With r²SCAN+SOC, we obtain for YTi$_{2}$Rh$_{2}$ (No. 139) a density of states within about 0.4 eV of the Fermi energy of 0.869 states/eV per atom.

With rMS-RPBEl, we obtain for ordered Ca$_{3}$Sn$_{0.5}$Si$_{0.5}$O (No. 123) a Ca$_{3}$SnO–Ca$_{3}$SiO mixing energy (Pm$\bar{3}$m endmembers as reference) of 3.549 meV/atom.

With GGA-PBEsol, we obtain for the (001) facet of IrIn$_{2}$O$_{6}$ (No. 136) (4.9 Å thick) (remark: doubtful) a surface formation energy of 1.7 J/m².

Calculations on CoRh$_{3}$As$_{4}$P$_{4}$ (No. 1) with WC (remark: doubtful) yield a m$_{e}$* of 1.05 mₑ.